Simulation summary

[PET-MAD-S 1.6 (machine-learned potential)] Ga4P3Sb (P-43m): mean atomic volume = 22.2 Å3/atom